[a collision-limit estimate on ωB97M(2)//PBE0-D3(BJ) with Lindemann falloff] the gas-phase reaction CH3N(CH3)CH2CHNCH3 → CH3N(CH3)CH2CHN + CH3 (remark: not checked against measurements): log10 of an upper bound on the rate constant in s⁻¹ (300 °C, in 100 Pa of N2) = -10.1
[ωB97X-D3(BJ)] gas-phase oxidative addition Cu(hfac) + SiH4 → CuH(SiH3)(hfac), hfac: hexafluoroacetylacetonate (remark: a species has a lower, rearranged form; a species is a high-lying triplet, not what would really form): reaction entropy at 298 K and 1 bar = -105.8 J/(mol K), zero-point contribution to the reaction enthalpy = -2.4 kJ/mol
[HSE06-D3(BJ)//r2SCAN+rVV10] amorphous Al2O3 surface bearing 7.2 OH groups per nm², reaction O-H* + SiMe2(C2H4CF3)(NMe2) → O-SiMe2(C2H4CF3)* + HNMe2 (SiMe2(C2H4CF3)(NMe2) = (dimethylamino)dimethyl(3,3,3-trifluoropropyl)silane), surface cell area 1.11 nm² (remark: r2SCAN+rVV10 missed its lab check on barriers; a higher saddle may lie on the way; one patch of a glass that a learned potential made; the saddle covers only part of the step; the slab has a lower form): activation barrier (from the adsorbed state) = 0.81 eV, transition-state energy (relative to the separated reactants) = -0.54 eV
[DFT (r2SCAN)] a-InGaZnO4 at a low density of 4.75 g/cm³, O atom (bonded to 3 In; 3.14 Å from the defect) at an O vacancy (charge 0; the missing O was bonded to 2 In and 1 Zn; nearest metals In at 1.8 Å, Zn at 2.2 Å, In at 2.5 Å, Ga at 3.3 Å and In at 3.6 Å) (remark: not checked against measurements; a learned potential made the glass; includes a lasting rearrangement of the glass; with the core hole its sign may differ): initial-state O 1s binding-energy shift (relative to its element's mean in the defect-free film) = 0.27 eV, initial-state O 1s binding-energy shift (relative to the same atom without the defect) = 0.33 eV
[rev-vdW-DF2] CF2CO* → CFCO* + F* on Ru(0001) (remark: not checked against measurements): reaction energy (each species adsorbed separately) = -0.73 eV
[RPBE on PBEsol geometries] Mo (Im-3m), Y on Mo's site at the 1/2⟨111⟩ edge dislocation, Burgers vector 1/2⟨111⟩, line along ⟨112⟩, glide plane (110), one defect per 7.7 Å of line (remark: the same calculation in r2SCAN missed its lab check in other metals): binding energy to the dislocation (positive if they attract) = 1.76 eV
[DFT (r2SCAN)] charge-compensated Zn-doped tetragonal Hf0.5Zr0.5O2 (P42/nmc) with Zn on 9.38% of cation sites and vacancies on 4.69% of O sites, relaxed lattice parameters and positions (zero stress), one Zr15Hf14Zn3O61 SQS, no configurational averaging (remark: the same calculation in r2SCAN+rVV10 missed its lab check; the tetragonal cell is distorted, and is tetragonal only on average): energy relative to the polar Pca21 phase = -35.5 meV per formula unit
[rev-vdW-DF2] SiH2I adsorbed on Si-terminated tetragonal MoSi2(112) precovered with 19.4 Mo per nm², 1.24 nm² cell (remark: this method missed its lab check on clean surfaces; the surface itself rearranges; an adsorbed state may be short-lived): formation energy (against SiH4(g), HI(g) and H2(g)) = -3.58 eV, change in adsorption energy from the clean surface (positive if weaker) = -1.86 eV